Calculated properties

crystal, symmetry, functional, remark, net magnetic moment μ [μB per atom]
PbPr2Se4, I-42d, r2SCAN+rVV10, 4f moments left out, 0.00
ScZr3C3O, Amm2, DFT-r2SCAN, -, 0.00
FeB2, Pnma, DFT-r2SCAN, -, 0.00
Ba7ScTa16O48, Cm, B3LYP, the magnetic order is undecided, 0.01
Ta8Sn, I4/mmm, DFT-PBEsol, -, 0.00
Cs8Cd7In8RuF48, Cm, PBE0, the magnetic order is undecided, 0.06
Ho2PoS2, Immm, r2SCAN+rVV10, 4f moments left out, 0.00
La2GaSe, Cmcm, DFT-r2SCAN, -, 0.00
Rh4Sn5, P-4c2, r2SCAN+rVV10, -, 0.00
trirutile NiSb2O6, -, DFT-r2SCAN, -, 0.00
Li6Hg2O, Fm-3m, DFT-r2SCAN, -, 0.00
Heusler LuCu2In, Fm-3m, DFT-r2SCAN, -, 0.00
NiGeTeO6, P-31c, DFT-HSE06, -, 0.00
MnIn15Te8S16, Cm, DFT-PBEsol, the magnetic order is undecided, 0.10
Cu7RuV8O32, P1, r2SCAN+U+rVV10, the magnetic order is undecided, 0.10
Co8Pt, Cmcm, r2SCAN+rVV10, -, 1.64
CsSrAsTe3, P2_1/c, r2SCAN+rVV10, -, 0.00
Hf2TaMn3, P-3m1, DFT-r2SCAN, -, 0.23
CaYCuSe3, Cmcm, DFT-r2SCAN, -, 0.00
Ba2AlSe4, P21/c, r2SCAN+rVV10, -, 0.00
TlBi16Sc15O48, R3, DFT-r2SCAN, -, 0.00
Sc2Mo3O12, Pbcn, DFT-HSE06, -, 0.00
Zn17CrW18N36, C2/m, DFT-r2SCAN, the magnetic order is undecided, 0.06
Nb3SiN, Cmcm, DFT-r2SCAN, -, 0.00